{"formula": "a-InGaZnO4 (cooled at 3 K/ps) with interstitial H", "case": "168-atom cell, configuration 4", "xc": "r2SCAN + transition-state theory", "remark": "a learned potential made the glass; the activation energy is too high, to judge by measurements", "Ea(D) of the defect (q = +1, 100–400 °C) [eV]": 1.21, "log D0 (base 10, D0 in cm²/s) from the Arrhenius relation D = D0 exp(-Ea/kT), q = +1, 100 to 400 °C": -1.2}